Computed values

crystal, system, functional, remark, "log10 of the defect's diffusivity in cm²/s (charge +2, at 100 °C)", "log10 of the defect's diffusivity in cm²/s (charge +2, at 200 °C)", "log10 of the defect's diffusivity in cm²/s (charge +2, at 300 °C)", "log10 of the defect's diffusivity in cm²/s (charge +2, at 400 °C)"
V_O in a-InGaZnO4, 168-atom model no. 5, HISS + transition-state theory with r2SCAN prefactors, a learned potential made the glass; not checked against measurements; corrected for the glass's own relaxation, -17.9, -14.3, -12.1, -10.5